Computed values

CN-covered Al-terminated NiAl(100), A = 1.0 nm²
functional: rev-vdW-DF2
remark: not checked against measurements; the surface itself rearranges; at best metastable in rev-vdW-DF2
Ē_f per adsorbate (θ = 10.0 nm⁻², zero of energy: CH4(g), NH3(g), H2(g)): 2.36 eV
Ē_f per adsorbate (θ = 12.1 nm⁻², zero of energy: CH4(g), NH3(g), H2(g)): 2.69 eV

layer of adsorbed 2,4-pentanedionate on the Al-terminated (10-11) facet of Ni2Al3, 1.93 nm² cell, acac: acetylacetonate
functional: rev-vdW-DF2
remark: not checked against measurements; the surface itself rearranges; at best metastable in rev-vdW-DF2; a forced packing, past saturation
Ē_f per adsorbate (θ = 4.7 nm⁻², zero of energy: CH4(g), H2O(g), H2(g)): 3.89 eV

adlayer of hfac on Ir(100), 1.86 nm² cell, hfac: hexafluoroacetylacetonate
functional: r²SCAN+rVV10//rev-vdW-DF2
remark: not checked against measurements
average formation energy per adsorbate at a coverage of 0.5 nm⁻², relative to gas-phase H2O, CH4, HF and H2: 8.08 eV
average formation energy per adsorbate at a coverage of 1.1 nm⁻², relative to gas-phase H2O, CH4, HF and H2: 8.04 eV
average formation energy per adsorbate at a coverage of 1.6 nm⁻², relative to gas-phase H2O, CH4, HF and H2: 8.01 eV
average formation energy per adsorbate at a coverage of 2.1 nm⁻², relative to gas-phase H2O, CH4, HF and H2: 8.22 eV
average formation energy per adsorbate at a coverage of 2.7 nm⁻², relative to gas-phase H2O, CH4, HF and H2: 8.68 eV

adlayer of RhCp on Rh(100), A = 1.82 nm²
functional: r²SCAN+rVV10//rev-vdW-DF2
remark: not checked against measurements; lies above a mixture of thinner and denser layers in rev-vdW-DF2
integral formation energy per adsorbate at 2.2 nm⁻², Rh(s)/CH4(g)/H2(g) references: 4.98 eV